Formula  Symmetry  Theory  Remark  Formation energy [eV/atom]
ScAgS2  P-3m1  PBEsol  -  -1.3
LaY<sub>2</sub>Cd  Pmm2, No. 25  PBEsol  -  -0.1
VGeS<sub>4</sub>  I4<sub>1</sub>md, No. 109  BEEF-vdW  -  -0.4
Y<sub>2</sub>AgCu<sub>3</sub>  P4mm, No. 99  r2SCAN  -  -0.2
CuAg  I4<sub>1</sub>/amd, No. 141  PBEsol  -  0.1
Rb<sub>3</sub>K<sub>2</sub>AgBi<sub>2</sub>  R-3m, No. 166  r2SCAN  -  -0.5
InNbS<sub>4</sub>  P2/c, No. 13  r2SCAN  -  -0.8
YCdCu  I4mm  PET-OMAD-S (machine-learned potential)  -  -0.2
CuNb<sub>2</sub>Sb<sub>3</sub>  P-4m2, No. 115  r2SCAN  -  -0.2
In<sub>5</sub>AlN<sub>4</sub>As<sub>2</sub>  P3m1, No. 156  HSE06  -  0.0
ScZn<sub>2</sub>  P-3m1, No. 164  PBEsol  -  -0.3
Ba<sub>2</sub>BN<sub>2</sub>Br  R-3m, No. 166  SG4  -  -1.4
SbGa<sub>2</sub>NAs<sub>2</sub>  Imm2, No. 44  LAK  doubtful: it includes the strain energy of another functional's geometry  0.1
Zn<sub>2</sub>Cd<sub>2</sub>SeS<sub>2</sub>Te  Cm, No. 8  r2SCAN+D3(BJ)-ATM  -  -0.8
LiAg<sub>3</sub>I<sub>4</sub>  I-42m, No. 121  LDA  doubtful: it includes the strain energy of another functional's geometry  -0.7
AgCu<sub>2</sub>AsSe<sub>4</sub>  Pmn2<sub>1</sub>, No. 31  LDA  doubtful: it includes the strain energy of another functional's geometry  -0.1
Ti3TaC2As2  P3m1  rSCAN  doubtful: it includes the strain energy of another functional's geometry  -1.0
MoNiSi  Imma, No. 74  PBEsol  -  -0.6
Fr<sub>2</sub>CsH<sub>3</sub>  I4/mmm, No. 139  PET-MAD-S 1.6 (machine-learned potential)  -  -0.2
In<sub>2</sub>GaNSb<sub>2</sub>  P3m1, No. 156  OFR2  doubtful: it includes the strain energy of another functional's geometry  0.1
Ta2NbN3  P-62c  r2SCAN+SOC  -  -1.3
Nb<sub>2</sub>CrZn  P4/mmm, No. 123  r2SCAN  -  0.1
Ti6In2CN  Fm-3m  N12  -  -0.7
ScHf<sub>3</sub>Zr  Cm, No. 8  PBEsol  -  0.1
HfFeS2  P-31m  optPBE-vdW  not the ground state  -0.9
WGaAl<sub>2</sub>  I4/mmm, No. 139  HSE06  -  0.0
SnHgAu₂SSe₃  Cm  LDA  doubtful: it includes the strain energy of another functional's geometry  -0.1
CaPbHfZrO<sub>6</sub>  Cm, No. 8  SevenNet-l3i5 (machine-learned potential)  -  -2.9
SrMgO<sub>2</sub>  R-3m, No. 166  vdW-DF2  -  -2.9
Hf3TaPd2  P4mm  mBEEF  -  -0.5
GeSi5C5Sn  P3m1  r2SCAN  -  0.2
Ba<sub>2</sub>NF  R-3m, No. 166  RPA@r2SCAN  -  -1.9